| Crystal | Case | Method | Remark | Work function of the adsorbate-covered surface [eV] |
|---|---|---|---|---|
| Ru(0001) with 1 ML of H in fcc sites | reacted Ta(NMe2)5 (turned into C10H31N5Ta (with H from the slab, with no bond to the surface)), adsorbate coverage of 0.99 per nm² | r2SCAN on r2SCAN+rVV10 geometries | other products may be lower | 2.06 |